DFT results

calcium monocarbide (C2/c, no. 15) / r²SCAN / theoretical band gap Eg 0.00 eV
CuHf5Sb3 (P63/mcm, no. 193) / r²SCAN / theoretical band gap Eg 0.00 eV
BiCu2BS4 (P3121) / HSE / theoretical band gap Eg 1.36 eV
MgGa2SnN4 (I-42m) / HSE / theoretical band gap Eg 2.40 eV